Simulation summary

formula & case & method & remark & result \\
\hline
SiO2(0001) (α-quartz, 9.7 geminal silanols/nm²) & surface O atom (bonded to 2 Si; 1.5 Å below the surface's top heavy atom; one of 7 alike) & PBEsol ΔSCF on r2SCAN+rVV10 geometries & its lab check passed, but had no case like this & core-level O 1s binding energy (from the vacuum level, calibrated to one measured line) 538.15 eV; core-level O 1s binding-energy shift (relative to the substrate's own line) 0.17 eV \\
diffusion of the Ru vacancy along the Σ9 (221)[1-10] symmetric tilt grain boundary in CsCl-type RuAl & - & RPBE & not checked against measurements & segregation energy from the same defect in bulk RuAl (negative if bound) -0.75 eV \\
layered hexagonal GaN doped with 16.7 cat% La, held flat & lattice-matched in plane to wurtzite (0001), biaxially strained by +2%, one SQS supercell (Ga40La8N48) & HSE06 on r2SCAN+rVV10 geometries & not checked against measurements & highest filled level relative to the wurtzite film's (aligned at the anions) 0.20 eV; lowest empty level relative to the wurtzite film's (aligned at the anions) 0.01 eV \\
isolated neutral Co–Sn diatomic system & lowest-energy state found, with respect to the isolated atoms & scalar-relativistic ωB97M-V & not checked against measurements & interaction energy (2.2 Å apart) -1.115 eV \\
amorphous multicomponent oxide with In, Ga and Zn cations in a mole ratio of 2:3:1 & In atom (bonded to 5 O and 1 H; to 6 O without the defect; 1.92 Å from the defect) at an O vacancy holding one H (charge +1; as H on metal; the missing O was bonded to 2 In, 1 Ga and 1 Zn; nearest metals Ga at 1.8 Å, In at 2.1 Å, Zn at 2.5 Å, In at 2.5 Å and In at 3.6 Å) & LAK on r2SCAN geometries & such values missed their lab check, which had only other elements; a learned potential made the glass; the sign means little, as η is near 1 & quadrupole coupling C_Q of ¹¹⁵In 170 MHz \\
bare Cu(111) & reaction [C4H9S]* + Zr(NMe2)4 → NMe2* + [C4H9S]Zr(NMe2)3 (Zr(NMe2)4 = tetrakis(dimethylamido)zirconium) at a full inhibitor layer of butanethiol (bound by BuSH → C4H9S* + ½ H2; 6.1 per nm²), less one molecule per cell,, 1.48 nm² cell & optB88-vdW//r2SCAN+rVV10 & not checked against measurements; a surface atom is drawn up, over an unknown barrier; the separated products may be too high & reaction energy (from the separated reactants to the separated products) 1.69 eV \\
reaction Ti(N(CH3)2)2* + H* → Ti(N(CH3)2)* + HN(CH3)2* on Si-terminated TiSi(210) (axes b < c < a) & - & harmonic transition-state theory on optB88-vdW//rev-vdW-DF2 & the same calculation in rev-vdW-DF2 missed its lab check on barriers; a lower minimum lies just before the saddle; only an estimate, as no saddle converged & log10 of the forward rate constant in s⁻¹ (200 °C, per site at unit coverages) -2.5; log10 of the forward rate constant in s⁻¹ (300 °C, per site at unit coverages) 0.2; log10 of the forward rate constant in s⁻¹ (400 °C, per site at unit coverages) 2.2 \\
reaction SiClN(CH3)2* → N(CH3)2* + SiCl* on Si-terminated PtSi(011) (axes b < a < c) & - & RPBE//rev-vdW-DF2 & not checked against measurements & reaction energy (each species adsorbed separately) -0.14 eV \\
gas-phase reaction SeH(NiPr2) → SeH(NHiPr) + propene & - & ωB97M-V//PBE0-D3(BJ) & not checked against measurements & reaction enthalpy at 298 K 66.9 kJ/mol; Gibbs energy of reaction at 298 K and 1 bar 10 kJ/mol; Gibbs energy of reaction at 500 K and 1 bar -29 kJ/mol; Gibbs energy of reaction at 700 K and 1 bar -68 kJ/mol \\
reaction Ta(N(CH3)2)2(NH)* → Ta(N(CH3)2)2N* + H* on N-terminated ε-TaN(10-11) & - & harmonic transition-state theory on rev-vdW-DF2 & this method missed its lab check on barriers & log10 of the forward rate constant in s⁻¹ (200 °C) 4.6; log10 of the forward rate constant in s⁻¹ (300 °C) 6.0; log10 of the forward rate constant in s⁻¹ (400 °C) 7.1; log10 of the backward rate constant in s⁻¹ (300 °C, per site at unit coverages) -1.6 \\
monolayer PtSe2 on monolayer GaSe (parallel, AbbA CaB stacking) & registry given bottom first, anions in caps, strained to a shared lattice constant a & LDA & not checked against measurements & energy relative to AbbA BcA stacking -1.37 meV per unit cell; interlayer spacing between the facing atomic planes 2.926 Å; electrostatic potential step (vacuum above minus below) -123.7 mV; interlayer shear mode of rigid layers 16.0 cm-1; interlayer breathing mode of rigid layers 26.9 cm-1 \\
β-Si3N4(0001) with 6.0 NH2 and 6.0 NH per nm² & reaction N-H* + SiH3(NSi2H6) → N-SiH2(NSi2H6)* + H2 (first ligand exchange), 1.50 nm² cell & RPBE//r2SCAN+rVV10 & not checked against measurements & adsorption energy before reaction (negative if bound) 0.38 eV; reaction energy (from the separated reactants to the separated products) 0.08 eV; reaction energy (from the separated reactants to the separated products, at the best site found) -0.15 eV; reaction energy (from the separated reactants to the adsorbed products, before desorption) 0.28 eV \\
phosphorus at the Σ3 (112)[1-10] symmetric tilt grain boundary in fcc iridium & Ir-site substitution, d = 3.7 Å from the GB plane, GB area per solute 0.72 nm² & r2SCAN & this method missed its lab check & segregation energy from a substitutional site in bulk Ir (negative if bound) -0.25 eV \\
SiHCH3(ads) → CH3(ads) + SiH(ads) on NbSi2(10-12) with Si termination & - & rev-vdW-DF2 & this method missed its lab check & activation barrier from the adsorbed reactant 1.12 eV \\
reaction of InF3 with HI to form InF2I and HF in the gas phase & - & collision theory for hard spheres 5 Å across & not checked against measurements; no saddle was found, and the real rate may be far lower & log10 of an upper bound on the rate constant in cm³ molecule⁻¹ s⁻¹ (100 °C, high-pressure limit) -9.6; log10 of an upper bound on the rate constant in cm³ molecule⁻¹ s⁻¹ (200 °C, high-pressure limit) -9.5; log10 of an upper bound on the rate constant in cm³ molecule⁻¹ s⁻¹ (300 °C, high-pressure limit) -9.5; log10 of an upper bound on the rate constant in cm³ molecule⁻¹ s⁻¹ (400 °C, high-pressure limit) -9.5 \\
tetragonal (P42/nmc) HfO2 co-doped with 3.12 at.% Al and 3.12 at.% Nb (cation basis) & fully relaxed, single Hf30AlNbO64 SQS & r2SCAN+rVV10 & the tetragonal cell is distorted, and is tetragonal only on average & density 10.200 g/cm³ \\
bare ruthenium(0001) & acetylacetone (enol) adsorbed, surface cell area 1.01 nm², p = 10 Pa & transition-state theory on rev-vdW-DF2//r2SCAN+rVV10 & this method missed its lab check on desorption & log10 of the equilibrium fractional coverage by the intact molecule, ignoring reactions (250 °C) -0.1 \\
Si dangling bond (backed by two Si and one O) near the interface of SiO2 on Si(001) (model 3) & 0.7 Å into the Si from interface 2, total charge 0, reaction: Si-H → H in one of that atom's back bonds & r2SCAN + harmonic transition-state theory & one path at one site in one model; only H's modes are counted, with one too many at the saddle; no tunnelling; the same calculation in HSE06 missed its lab check & kinetic isotope effect on the forward rate, hydrogen over deuterium (at 125 °C) 1.4; kinetic isotope effect on the forward rate, hydrogen over deuterium (at 400 °C) 1.2 \\
substitutional chlorine impurity (Cl_O) in amorphous In-Ga-Zn-O of composition In:Ga:Zn = 3:1:1 & former O site (originally Zn/Zn/In/Zn neighbors at 1.96/2.06/2.08/2.14 Å), EF at CB edge, vs. 1/2 Cl2 and 1/2 O2 & r2SCAN & a learned potential made the glass; not checked against measurements; one site in one model & formation energy (charge +1) 0.76 eV \\
bare Si(100), with buckled dimers (p(2×2)) & Ti atom (bonded to 4 O, and to 2 Si of the surface) of intact adsorbed Ti(OMe)4, coverage 0.85 per nm² & r2SCAN+rVV10 & - & shortest bond length Ti-O 1.78 Å; longest bond length Ti-O 2.09 Å; shortest bond length Ti-Si (to the surface) 2.91 Å; longest bond length Ti-Si (to the surface) 3.08 Å; height above the adsorbate-free surface's top heavy atom 1.9 Å \\
a 5-layer stack of WS2 in AbA BaB CbC BaB AbA stacking & sites lettered from the bottom, anions in capitals & optB86b-vdW & not checked against measurements & spacing between the facing atomic planes of layers 1 and 2 (from the bottom) 3.075 Å; spacing between the facing atomic planes of layers 2 and 3 (from the bottom) 3.066 Å; spacing between the facing atomic planes of layers 3 and 4 (from the bottom) 3.066 Å; spacing between the facing atomic planes of layers 4 and 5 (from the bottom) 3.075 Å \\
hydrogen-occupied oxygen vacancy (one H) in a-In-Ga-Zn-O, metal atomic ratio In:Ga:Zn = 3:1:2 & - & HSE06 (relaxed in HSE06) & a learned potential made the glass; not checked against measurements; the RPA puts such levels lower in energy; leaves out sites that trap nothing; some of its traps are shallow in r2SCAN, and may ionise in a larger cell & standard deviation over sites of the transition level (+1/-1) 0.31 eV \\
BHF adsorbed on Mo(110) & - & rev-vdW-DF2 & - & net Bader charge on the adsorbate -0.62 e; work function change on adsorption (one adsorbate per 1.12 nm²) 0.18 eV; highest harmonic wavenumber of the adsorbate 1672 cm-1 \\
isolated neutral Na–Pb diatomic system & lowest-energy state found, with respect to the isolated atoms & scalar-relativistic r2SCAN & not checked against measurements; lacks spin-orbit coupling, which matters here & interaction energy (2.6 Å apart) -1.055 eV \\